First-principles data

Task: estimate the PBE0@PBE result for a (100) slab of ordered Ge0.5Si0.5O2 (Cmmm) (15.3 Å film).
Answer: E_vac − E_VBM 9.74 eV